First-principles data

thermal ALD of CuAl2 on Al-terminated θ-CuAl2(001) from Cu(dmap)2, then Al(CH3)2Cl, then H2, doses: 10 Pa for 2 s then 100 Pa for 10 s then 100 Pa for 10 s, with 5 s purges, dmap: 1-dimethylamino-2-propoxide by a mean-field microkinetic model on optB88-vdW//rev-vdW-DF2 (worse than guessing on published processes) (remark: this model missed its lab check; the precursor already loosens a ligand as it lands; the model has no sink for the precursor's carbon, so any that stays limits growth; saturation is unsure, as dense layers rebuild the surface; no growth of CuAl2, with solid Al2O3 favoured; that may be false, as this functional puts deposition too far uphill; a gap in growth may be false, as a full layer can jam in the model) → net Al atom uptake per ALD cycle at 400 °C 0.019 atoms/nm², net Cu atom uptake per ALD cycle at 400 °C 0.018 atoms/nm²